Simulation summary

Task: estimate the r2SCAN result for Ga₉Zr₂Y (P4/mmm, #123).
Answer: mean Bader charge (Y) 1.46 e, mean Bader charge (Zr) 1.30 e and mean Bader charge (Ga) -0.45 e